Calculated properties

a-InGaZnO (In:Ga:Zn = 4:2:3), H atom (neighbours Zn at 1.74 Å (which has 3 O), Zn at 1.78 Å (3 O), In at 2.27 Å (4 O); nearest O at 2.60 and 2.77 Å) at an O vacancy holding one H (charge -1; as H on metal; the missing O was bonded to 2 In and 2 Zn; nearest metals Zn at 1.8 Å, Zn at 1.9 Å, In at 2.1 Å, In at 2.5 Å and Zn at 3.6 Å) / r²SCAN (remark: such values missed their lab check, which had only other elements; a learned potential made the glass; it may ionize in a larger cell; metals trap two of the electrons, and in HSE06 such forms are almost never as stable as charge +1) / ²H C_Q -0.036 MHz / quadrupole asymmetry parameter η 0.88
a-InGaZnO (In:Ga:Zn = 1:3:2), H atom (of a hydroxyl; nearest O at 0.971 and 2.54 Å; its O has Ga at 1.99 Å (which has 5 O), Ga at 2.02 Å (4 O), In at 2.43 Å (5 O)) at an O vacancy holding two H (charge +2; as one H on metal and a hydroxyl; the missing O was bonded to 2 In, 1 Ga and 1 Zn; nearest metals Ga at 1.7 Å, In at 2.2 Å, Zn at 2.6 Å, In at 2.7 Å and Ga at 3.7 Å) / r²SCAN (remark: such values missed their lab check, which had only other elements; a learned potential made the glass) / ²H C_Q 0.285 MHz / quadrupole asymmetry parameter η 0.02
reduced-density amorphous InGaZnO4 (ρ = 4.75 g cm⁻³), H atom (neighbours Ga at 1.55 Å (which has 3 O); nearest O at 2.69 and 2.82 Å) at an O vacancy holding one H (charge -1; as H on metal; the missing O was bonded to 2 In and 1 Ga; nearest metals Ga at 1.7 Å, In at 2.6 Å, Ga at 3.2 Å, Zn at 3.3 Å and In at 3.5 Å) / LAK on r2SCAN geometries (remark: such values missed their lab check, which had only other elements; a learned potential made the glass; it may ionize in a larger cell; metals trap two of the electrons, and in HSE06 such forms are almost never as stable as charge +1) / ²H C_Q 0.080 MHz / quadrupole asymmetry parameter η 0.03
a-InGaZnO (In:Ga:Zn = 4:1:1), H atom (of a hydroxyl; nearest O at 0.985 and 1.81 Å; its O has In at 2.11 Å (which has 5 O), Zn at 2.12 Å (4 O), Zn at 2.42 Å (5 O)) at interstitial H (charge -1; as a hydroxyl; nearest metals Zn at 2.3 Å, Ga at 2.5 Å, In at 2.5 Å, Zn at 2.7 Å and Ga at 2.8 Å) / r²SCAN (remark: such values missed their lab check, which had only other elements; a learned potential made the glass; it may ionize in a larger cell; metals trap two of the electrons, and in HSE06 such forms are almost never as stable as charge +1) / ²H C_Q 0.228 MHz / quadrupole asymmetry parameter η 0.06
a-InGaZnO (In:Ga:Zn = 2:1:2), H atom (of a hydroxyl; nearest O at 0.985 and 1.74 Å; its O has In at 2.08 Å (which has 4 O), In at 2.15 Å (6 O)) at interstitial H (charge +1; as a hydroxyl; nearest metals Ga at 2.4 Å, In at 2.4 Å, In at 2.7 Å, Zn at 2.8 Å and Zn at 3.0 Å) / r²SCAN (remark: such values missed their lab check, which had only other elements; a learned potential made the glass) / ²H C_Q 0.232 MHz / quadrupole asymmetry parameter η 0.07
amorphous In-Ga-O with In:Ga = 1:1, H atom (neighbours Ga at 1.55 Å (which has 3 O), In at 1.92 Å (4 O); nearest O at 2.26 and 2.44 Å) at interstitial H (charge -1; as H on metal; nearest metals Ga at 1.5 Å, In at 1.9 Å, In at 3.1 Å, Ga at 3.2 Å and Ga at 3.2 Å) / HSE06 on r2SCAN geometries (remark: such values missed their lab check, which had only other elements; a learned potential made the glass; usually not the lowest form at this charge) / ²H C_Q 0.106 MHz / quadrupole asymmetry parameter η 0.13
amorphous Ga-Zn-O with Ga:Zn = 1:5, H atom (neighbours Ga at 1.64 Å (which has 3 O), Zn at 1.79 Å (3 O); nearest O at 2.73 and 2.77 Å) at an O vacancy holding one H (charge +1; as H on metal; the missing O was bonded to 1 Ga and 2 Zn; nearest metals Ga at 1.9 Å, Zn at 2.0 Å, Zn at 2.6 Å, Zn at 2.8 Å and Zn at 2.9 Å) / LAK on r2SCAN geometries (remark: such values missed their lab check, which had only other elements; a learned potential made the glass; includes a lasting rearrangement of the glass) / ²H C_Q 0.076 MHz / quadrupole asymmetry parameter η 0.20
amorphous In-Ga-Zn oxide (In:Ga:Zn = 1:2:1), H atom (neighbours Zn at 1.66 Å (which has 4 O), In at 1.81 Å (4 O); nearest O at 2.44 and 2.62 Å) at an O vacancy holding one H (charge -1; as H on metal; the missing O was bonded to 1 In, 1 Ga and 1 Zn; nearest metals In at 2.0 Å, Zn at 2.1 Å, Ga at 2.6 Å, Ga at 3.2 Å and Zn at 3.5 Å) / r²SCAN (remark: such values missed their lab check, which had only other elements; a learned potential made the glass; metals trap two of the electrons, and in HSE06 such forms are almost never as stable as charge +1; includes a lasting rearrangement of the glass) / ²H C_Q 0.088 MHz / quadrupole asymmetry parameter η 0.09
a-InGaZnO (In:Ga:Zn = 2:1:1), H atom (of a hydroxyl; nearest O at 0.991 and 1.77 Å; its O has Zn at 1.92 Å (which has 4 O), In at 2.28 Å (6 O), In at 2.33 Å (5 O)) at interstitial H (charge -1; as a hydroxyl; nearest metals Zn at 2.4 Å, Zn at 2.5 Å, In at 2.6 Å, In at 2.8 Å and In at 3.0 Å) / HSE06 on r2SCAN geometries (remark: such values missed their lab check, which had only other elements; a learned potential made the glass; metals trap two of the electrons, and in HSE06 such forms are almost never as stable as charge +1) / ²H C_Q 0.217 MHz / quadrupole asymmetry parameter η 0.04
amorphous Ga2O3, H atom (neighbours Ga at 1.52 Å (which has 4 O); nearest O at 2.40 and 2.55 Å) at an O vacancy holding one H (charge -1; as H on metal; the missing O was bonded to 3 Ga; nearest metals Ga at 1.6 Å, Ga at 1.6 Å, Ga at 2.1 Å, Ga at 3.3 Å and Ga at 3.4 Å) / r²SCAN (remark: such values missed their lab check, which had only other elements; a learned potential made the glass; metals trap two of the electrons, and in HSE06 such forms are almost never as stable as charge +1) / ²H C_Q 0.088 MHz / quadrupole asymmetry parameter η 0.06
amorphous In-Ga-Zn oxide (In:Ga:Zn = 2:3:1), H atom (neighbours Ga at 1.54 Å (which has 3 O); nearest O at 2.48 and 2.61 Å) at an O vacancy holding one H (charge -1; as H on metal; the missing O was bonded to 1 In and 2 Ga; nearest metals Ga at 1.8 Å, Ga at 1.8 Å, In at 2.1 Å, Ga at 3.6 Å and Ga at 3.6 Å) / LAK on r2SCAN geometries (remark: such values missed their lab check, which had only other elements; a learned potential made the glass; it may ionize in a larger cell; metals trap two of the electrons, and in HSE06 such forms are almost never as stable as charge +1) / ²H C_Q 0.084 MHz / quadrupole asymmetry parameter η 0.12
amorphous Ga-Zn-O with Ga:Zn = 1:2, H atom (neighbours Zn at 1.64 Å (which has 4 O), Zn at 1.79 Å (4 O); nearest O at 2.46 and 2.68 Å) at interstitial H (charge -1; as H on metal; nearest metals Zn at 1.6 Å, Zn at 1.8 Å, Ga at 2.8 Å, Ga at 2.9 Å and Ga at 3.1 Å) / r²SCAN (remark: such values missed their lab check, which had only other elements; a learned potential made the glass; usually not the lowest form at this charge) / ²H C_Q 0.060 MHz / quadrupole asymmetry parameter η 0.32
amorphous In-Ga-Zn oxide (In:Ga:Zn = 3:1:2), H atom (of a hydroxyl; nearest O at 1.046 and 1.45 Å; its O has Zn at 1.94 Å (which has 4 O), In at 2.13 Å (6 O), In at 2.31 Å (5 O)) at interstitial H (charge +1; as a hydroxyl; nearest metals Zn at 2.3 Å, Zn at 2.4 Å, In at 2.6 Å, In at 2.6 Å and In at 2.8 Å) / r²SCAN (remark: such values missed their lab check, which had only other elements; a learned potential made the glass) / ²H C_Q 0.105 MHz / quadrupole asymmetry parameter η 0.07
a-InGaZnO (In:Ga:Zn = 1:1:2), H atom (of a hydroxyl; nearest O at 0.971 and 2.15 Å; its O has Zn at 2.03 Å (which has 4 O), Zn at 2.17 Å (3 O), In at 2.22 Å (6 O)) at interstitial H (charge -1; as a hydroxyl; nearest metals Zn at 2.3 Å, Zn at 2.4 Å, In at 2.5 Å, Zn at 2.8 Å and Zn at 3.1 Å) / r²SCAN (remark: such values missed their lab check, which had only other elements; a learned potential made the glass; metals trap two of the electrons, and in HSE06 such forms are almost never as stable as charge +1) / ²H C_Q 0.286 MHz / quadrupole asymmetry parameter η 0.03
amorphous In-Ga-O with In:Ga = 2:1, H atom (neighbours In at 1.91 Å (which has 4 O), In at 1.93 Å (6 O); nearest O at 2.54 and 2.57 Å) at interstitial H (charge -1; as H on metal; nearest metals In at 1.9 Å, In at 1.9 Å, Ga at 2.5 Å, Ga at 2.6 Å and In at 3.2 Å) / r²SCAN (remark: such values missed their lab check, which had only other elements; a learned potential made the glass; usually not the lowest form at this charge; includes a lasting rearrangement of the glass) / ²H C_Q 0.034 MHz / quadrupole asymmetry parameter η 0.75
amorphous In-Ga-Zn oxide (In:Ga:Zn = 10:1:1), H atom (neighbours In at 1.85 Å (which has 4 O), In at 2.08 Å (5 O); nearest O at 2.56 and 2.76 Å) at an O vacancy holding one H (charge +1; as H on metal; the missing O was bonded to 4 In; nearest metals In at 2.0 Å, In at 2.3 Å, In at 2.6 Å, In at 2.7 Å and Ga at 3.4 Å) / r²SCAN (remark: such values missed their lab check, which had only other elements; a learned potential made the glass) / ²H C_Q 0.051 MHz / quadrupole asymmetry parameter η 0.18
amorphous In-Ga-Zn oxide (In:Ga:Zn = 2:2:1), H atom (of a hydroxyl; nearest O at 0.967 and 2.38 Å; its O has Ga at 1.89 Å (which has 4 O), Zn at 2.15 Å (5 O)) at interstitial H (charge +1; as a hydroxyl; nearest metals Ga at 2.3 Å, Zn at 2.6 Å, Ga at 2.9 Å, In at 3.1 Å and Ga at 3.2 Å) / LAK on r2SCAN geometries (remark: such values missed their lab check, which had only other elements; a learned potential made the glass; includes a lasting rearrangement of the glass) / ²H C_Q 0.299 MHz / quadrupole asymmetry parameter η 0.07
amorphous In-Ga-O with In:Ga = 3:1, H atom (neighbours Ga at 1.58 Å (which has 3 O), In at 1.94 Å (5 O); nearest O at 2.50 and 2.75 Å) at an O vacancy holding one H (charge -1; as H on metal; the missing O was bonded to 1 In and 2 Ga; nearest metals Ga at 1.8 Å, In at 2.0 Å, Ga at 2.7 Å, Ga at 3.0 Å and Ga at 3.5 Å) / r²SCAN (remark: such values missed their lab check, which had only other elements; a learned potential made the glass; it may ionize in a larger cell; metals trap two of the electrons, and in HSE06 such forms are almost never as stable as charge +1) / ²H C_Q 0.094 MHz / quadrupole asymmetry parameter η 0.19